RPBE ΔSCF on r2SCAN+rVV10 geometries predicts that a surface Ta atom (bonded to 10 Ta, and to 2 Cl and W of the adsorbate; 0.2 Å above the adsorbate-free surface's top heavy atom) beside reacted WCl5 (split into ClW (on Ta) and 4 × Cl (on Ta)) on bare Ta(110) (coverage 0.81 per nm²) (remark: its lab check passed, but had no case like this; other products may be lower) has a BE(Ta 4f7/2) relative to the Fermi edge with single-line experimental calibration of 22.43 eV and a Ta 4f7/2 core-level shift with respect to the substrate line of 0.86 eV. PBEsol ΔSCF on r2SCAN+rVV10 geometries gives a surface Ta atom (bonded to H and 3 N; level with the adsorbate-free surface's top heavy atom; one of 3 alike) beside reacted iPrOH (split into C3H7O (on Ta) and H (on Ta)) on bare θ-TaN(0001), ending in Ta (θ = 1.12 nm⁻²) (remark: its lab check passed, but had no case like this; the surface is metastable, as it has a lower form; its calibration, in a metal, may not carry over; other products may be lower) a BE(Ta 4f7/2) relative to the Fermi edge with single-line experimental calibration of 22.65 eV.